Calculated properties

At the r2SCANh level, BaSrO2 [R-3m] shows an electronic permittivity of 3.59, a lowest optical vibration at Γ of 79 cm⁻¹ and a highest vibration at Γ, with the longitudinal shift of 446 cm⁻¹. At the PBE0 level, ZrSnO4 [Cmmm] shows an electronic permittivity of 4.05, a lowest optical vibration at Γ of 134 cm⁻¹ and a highest vibration at Γ, with the longitudinal shift of 777 cm⁻¹. According to r²SCAN, Na2ZnSiO4 [Pc] has an electronic permittivity of 2.63, a lowest optical vibration at Γ of 100 cm⁻¹, a highest vibration at Γ, with the longitudinal shift of 988 cm⁻¹ and a mean frequency of the polar vibrations of 289 cm⁻¹. According to r2SCANh, BaSc2(SeO3)4 [P-1] has an electronic permittivity of 3.20, a lowest optical vibration at Γ of 34 cm⁻¹ and a highest vibration at Γ, with the longitudinal shift of 906 cm⁻¹. According to HSE06, Sr3Ga3Ge2TaO14 [P321] has an electronic permittivity of 3.21, a lowest optical vibration at Γ of 51 cm⁻¹ and a highest vibration at Γ, with the longitudinal shift of 844 cm⁻¹. At the B3LYP level, MgZn2S3 [Cmc21] shows an electronic permittivity of 4.59, a lowest optical vibration at Γ of 79 cm⁻¹ and a highest vibration at Γ, with the longitudinal shift of 384 cm⁻¹. At the HSE06, on the structure from r2SCAN level, hausmannite (Mn3O4) shows an electronic permittivity of 4.74. According to r²SCAN, SnWO4 [Pna2_1] has an electronic permittivity of 6.38, a lowest optical vibration of 17 cm⁻¹ and a highest vibration at Γ, with the longitudinal shift of 974 cm⁻¹. At the HSE06 level, CaZn4Se5 [P3m1] shows an electronic permittivity of 5.49, a lowest optical vibration at Γ of -14 cm⁻¹ and a highest vibration at Γ, with the longitudinal shift of 297 cm⁻¹. According to HSEsol, CsErSe2 [R-3m] has an electronic permittivity of 5.09, a lowest optical vibration at Γ of 56 cm⁻¹ and a highest vibration at Γ, with the longitudinal shift of 202 cm⁻¹. At the r2SCANh level, Sr5Nb2O10 [Cmc21] shows an electronic permittivity of 3.58, a lowest optical vibration at Γ of -106 cm⁻¹ and a highest vibration at Γ, with the longitudinal shift of 820 cm⁻¹. At the r2SCANh level, kuksite (Pb3Zn3(TeO6)(PO4)2) shows an electronic permittivity of 3.56, a lowest optical vibration at Γ of 41 cm⁻¹ and a highest vibration at Γ, with the longitudinal shift of 1122 cm⁻¹. According to HSE06, on the structure from r2SCAN+U, CuMg2V2O8 [P2_1/c] has an electronic permittivity of 3.87. At the HSE06 level, K2Ti12O25 [P1] shows an electronic permittivity of 4.44, a lowest optical vibration at Γ of 54 cm⁻¹ and a highest vibration at Γ, with the longitudinal shift of 1006 cm⁻¹. According to r²SCAN, cubic pyrochlore Y2Ge2O7 has an electronic permittivity of 4.09, a lowest optical vibration at Γ of 84 cm⁻¹ and a highest vibration at Γ, with the longitudinal shift of 746 cm⁻¹. At the HSE06 level, baddeleyite (ZrO2) shows an electronic permittivity of 4.52, a lowest optical vibration at Γ of 103 cm⁻¹ and a highest vibration at Γ, with the longitudinal shift of 817 cm⁻¹. In the lab, ZrO2 (phase not stated) shows an electronic permittivity of 4.8 (refractive index squared). At the r²SCAN level, scheelite-type CaMoO4 [I4_1/a] shows an electronic permittivity of 3.75, a lowest optical vibration at Γ of 113 cm⁻¹ and a highest vibration at Γ, with the longitudinal shift of 916 cm⁻¹. According to r²SCAN, chalcopyrite CuGaS2 has an electronic permittivity of 7.42, a lowest optical vibration at Γ of 84 cm⁻¹ and a highest vibration at Γ, with the longitudinal shift of 389 cm⁻¹. Measurements on CuGaS2 (I-42d) find an electronic permittivity of 6.15 (298 K). At the r2SCANh level, CuZn3InS5 [C222_1] shows an electronic permittivity of 5.79, a lowest optical vibration at Γ of 60 cm⁻¹ and a highest vibration at Γ, with the longitudinal shift of 359 cm⁻¹. At the r²SCAN level, Cu2ZnSiS4 [Pmn2_1] shows an electronic permittivity of 6.69, a lowest optical vibration at Γ of 66 cm⁻¹, a highest vibration at Γ, with the longitudinal shift of 540 cm⁻¹ and a mean frequency of the polar vibrations of 195 cm⁻¹. According to r²SCAN, AgCdAlTe3 [I-42d] has an electronic permittivity of 7.57, a lowest optical vibration at Γ of 27 cm⁻¹ and a top vibration frequency of 324 cm⁻¹. According to r²SCAN, La3Si6N11 [P4bm] has an electronic permittivity of 5.12, a lowest optical vibration at Γ of 76 cm⁻¹ and a highest vibration at Γ, with the longitudinal shift of 1163 cm⁻¹. At the PBE0 level, ilmenite-type ZnTiO3 shows an electronic permittivity of 4.74, a lowest optical vibration at Γ of 135 cm⁻¹ and a highest vibration at Γ, with the longitudinal shift of 789 cm⁻¹. At the r²SCAN level, defect chalcopyrite HgIn2Te4 shows an electronic permittivity of 9.71. In experiments on HgIn2Te4 (defect stannite, I-42m), the electronic permittivity is 8.57 (single crystal, in the basal plane, 300 K, infrared reflectivity). According to r²SCAN, magnesite (MgCO3) has an electronic permittivity of 2.66, a lowest optical vibration at Γ of 218 cm⁻¹, a highest vibration at Γ, with the longitudinal shift of 1606 cm⁻¹ and a mean frequency of the polar vibrations of 315 cm⁻¹. According to r2SCANh, Sr2Zn3(PO4)2(TeO3)2 [P2_1/c] has an electronic permittivity of 3.20, a lowest optical vibration at Γ of -66 cm⁻¹ and a highest vibration at Γ, with the longitudinal shift of 1146 cm⁻¹. At the HSE06 level, tetragonal SrWO4 shows an electronic permittivity of 3.18, a lowest optical vibration at Γ of 76 cm⁻¹ and a highest vibration at Γ, with the longitudinal shift of 955 cm⁻¹. According to HSE06, MgCrO4 [C2/m] has an electronic permittivity of 3.18, a lowest optical vibration at Γ of 62 cm⁻¹ and a highest vibration at Γ, with the longitudinal shift of 1125 cm⁻¹. According to r²SCAN, La2SeS2 [P-3m1] has an electronic permittivity of 6.33, a lowest optical vibration at Γ of 77 cm⁻¹ and a highest vibration at Γ, with the longitudinal shift of 312 cm⁻¹. According to HSEsol, CdAlSbTe [Pmn2_1] has an electronic permittivity of 8.57, a lowest optical vibration at Γ of 36 cm⁻¹ and a highest vibration at Γ, with the longitudinal shift of 336 cm⁻¹. At the HSEsol level, MgAl2SnAs4 [I-42m] shows an electronic permittivity of 8.84, a lowest optical vibration at Γ of 81 cm⁻¹ and a highest vibration at Γ, with the longitudinal shift of 376 cm⁻¹. According to r²SCAN, calcite-type ZnCO3 has an electronic permittivity of 3.24, a lowest optical vibration at Γ of 154 cm⁻¹, a highest vibration at Γ, with the longitudinal shift of 1576 cm⁻¹ and a mean frequency of the polar vibrations of 197 cm⁻¹.